Computed values

* alpha-cristobalite GeO2 (P41212), (101) surface, 8.2 Å film: r2SCAN meta-GGA calculated minimum direct energy gap 4.145 eV [expt.: bulk GeO2 (rutile, P42/mnm): band gap = 4.68 eV]